crystal & symmetry & functional & remark & formation energy referenced to the P63/mmc phases of ScCuO$_2$ and ScAgO$_2$ [meV per atom] \\
\hline
Sc2CuAgO4 & C2/m & LDA & doubtful: it includes the strain energy of another functional's geometry & 13.65 \\